With HSE, we obtain for beta-cadmium orthotellurate a computed least direct gap of 2.53 eV, a computed band gap with spin-orbit coupling of 2.47 eV, a density of 6.87 g/cm³ and an energy above competing phases of -72 meV/atom.